Simulation summary

According to HSE06 hybrid DFT, ordered Cd0.6Zn0.4S0.2Se0.8 (R3m, rhombohedral) has a CBM effective mass of 0.13 m_e.
At the HSE06 hybrid DFT level, PbGe3O8 (R-3, rhombohedral) shows a CBM effective mass of 0.19 m_e.
According to DFT-LDA, the copper cadmium iodide Cu2CdI4 (I-42m, tetragonal) has a CBM effective mass of 0.19 m_e.
At the HSE06 hybrid DFT level, La2CF2 (P-3m1, trigonal) shows a CBM effective mass of 0.62 m_e.
According to DFT-LDA, the strontium aluminum oxide SrAl2O4 (Fd-3m, cubic) has a CBM effective mass of 0.34 m_e.
According to r2SCAN meta-GGA, B5N4Sb (I-4) has a CBM effective mass of 0.36 m_e.
According to r2SCAN meta-GGA, the sodium cadmium iridium hydride NaCdIrH6 (F-43m, cubic) has a CBM effective mass of 0.57 m_e.
At the TASK level, Sr2MgSb2 (Cmc21) shows a CBM effective mass of 0.33 m_e.
According to optB88-vdW, the lutetium aluminum gallium nitride Lu2Al2GaN5 (R-3m, rhombohedral) has a CBM effective mass of 0.38 m_e.
At the DFT (PBEsol) level, ordered AlAs0.2Sb0.8 (Cm, monoclinic) shows a CBM effective mass of 0.32 m_e.
According to HSEsol, Pb4SeS2Te (C2/m) (remark: doubtful) has a CBM effective mass of 0.14 m_e.
At the HSE06 hybrid DFT level, ordered PbZr0.5Hf0.5O3 (R3m, rhombohedral) shows a CBM effective mass of 0.36 m_e.
At the HSE06 hybrid DFT level, KIBr2 (P63/mmc, hexagonal) shows a CBM effective mass of 0.67 m_e.
According to r2SCAN+D3(BJ), ZnAlAsO (Pca21, orthorhombic) has a CBM effective mass of 0.17 m_e.
At the r2SCAN meta-GGA level, Zn6S2Se3Te (P3m1, trigonal) shows a CBM effective mass of 0.15 m_e.
At the DFT-LDA level, the strontium gold nitride Sr2AuN (R-3m, rhombohedral) shows a CBM effective mass of 0.14 m_e.
At the BEEF-vdW level, the potassium barium molybdenum oxide K2BaMo2O8 (R-3m, rhombohedral) shows a CBM effective mass of 2.76 m_e.
At the optB88-vdW+U level, ordered CoIrSb2Te0.5Se1.5 (P1, triclinic) (remark: doubtful) shows a CBM effective mass of 1.25 m_e.
According to HSE06 hybrid DFT, ordered W0.5Mo0.5Se1.25Te0.75 (P3m1, trigonal) has a CBM effective mass of 0.72 m_e.
According to mBJ, RbCdP (P4/nmm) has a CBM effective mass of 0.31 m_e.
According to r2SCAN meta-GGA, ordered Mg0.8Zn0.2S0.4Te0.2Se0.4 (Cm, monoclinic) has a CBM effective mass of 0.22 m_e.
At the r2SCAN meta-GGA level, the calcium zinc arsenide CaZn2As2 (P-3m1, trigonal) ((0001)-plane biaxial strain: -1%) shows a CBM effective mass of 0.30 m_e.
At the r2SCAN+D3(BJ)-ATM level, ordered Mg0.5Cd0.25Zn0.25S (P-42m, tetragonal) shows a CBM effective mass of 0.23 m_e.
At the rVV10 level, BiSbSe3 (Pmn21, orthorhombic) shows a CBM effective mass of 0.39 m_e.